Calculations on Y2AgNpO8 (C2/m) with r²SCAN (remark: Its Ag is formally divalent, but has no moment here. Opposed spins weren't tried, and may lie lower and have a far wider gap, so this state and its values may be false) yield a distance to the next valence band of 0.20 eV. With r2SCAN+rVV10, we obtain for C5H5NICl (P-1) a distance to the next valence band of 0.01 eV. Calculations on AuSc3O6 (P-1) with r²SCAN yield a distance to the next valence band of 0.41 eV. With r²SCAN, we obtain for CsRb2GeF7 (P4/mbm) a distance to the next valence band of 0.00 eV.